Calculations on the CaSn2O3 (010) surface (Pnma) (terminated by Sn over O) with r2SCAN+rVV10 yield a cleavage energy per unit area of 25.8 meV/Å² and a direction-averaged surface stress (tensile positive) of -0.1 N/m.
Calculations on the RhBi3 (001) surface (Pnma) (terminated by Bi over Bi and Bi) with r2SCAN+rVV10 yield a cleavage energy per unit area of 49.1 meV/Å² and a direction-averaged surface stress (tensile positive) of 0.5 N/m.
With r2SCAN+rVV10, we obtain for the ScInS3 (010) surface (Cmc21) (terminated by S over InS) a cleavage energy per unit area of 18.7 meV/Å² and a direction-averaged surface stress (tensile positive) of 0.1 N/m.
Calculations on the SrCoP (001) surface (P4/nmm) (terminated by Sr over P) with r2SCAN+rVV10 yield a cleavage energy per unit area of 60.9 meV/Å² and a direction-averaged surface stress (tensile positive) of 0.6 N/m.